Calculated properties

Within PET-MAD-S 1.6 (machine-learned potential), TaNb5Bi6 (Cm) (remark: without LO-TO splitting) is found to have a highest Γ-point phonon frequency of 227 cm-1. HfVN2 (P-3m1) was studied in PET-OMat-S (machine-learned potential) (remark: without LO-TO splitting), where its highest Γ-point phonon frequency equals 536 cm-1.